First-principles data

formula & symmetry & system & functional & result \\
\hline
La$_{2}$ScAlO$_{6}$ & #124 & - & SevenNet-l3i5 (machine-learned potential) & Γ-point frequency of the computational cell's topmost phonon branch 770.2 1/cm; energy difference ΔE with respect to the I4/m ordered configuration 15.68 meV/atom \\
W$_{2}$MoO$_{9}$ & #65 & +0.75% uniaxial strain along [010] & PET-OMat-S (machine-learned potential) & volume per atom 15.6 Å3/atom \\